r2SCAN+rVV10 run on pilsenite (Bi4Te3) finished: highest mode slope = 1.7 cm-1/GPa, highest mode Gruneisen parameter = 0.40, least Gruneisen parameter of modes from 50 cm-1 = -0.1, bulk modulus = 35 GPa
r2SCAN+rVV10 run on SrGaAs (Pnma) finished: highest mode slope = 8.2 cm-1/GPa, highest mode Gruneisen parameter = 1.78, least Gruneisen parameter of modes from 50 cm-1 = -3.6, bulk modulus = 47 GPa
r2SCAN+U run on BiMnO(PO4) (P2_1/c) finished: highest mode slope = 7.3 cm-1/GPa, highest mode Gruneisen parameter = 0.52, least Gruneisen parameter of modes from 50 cm-1 = -4.1, bulk modulus = 78 GPa
r2SCAN meta-GGA run on SrCu2Ge2 (I4/mmm) finished: highest mode slope = 4.4 cm-1/GPa, highest mode Gruneisen parameter = 1.75, least Gruneisen parameter of modes from 50 cm-1 = 1.65, bulk modulus = 80 GPa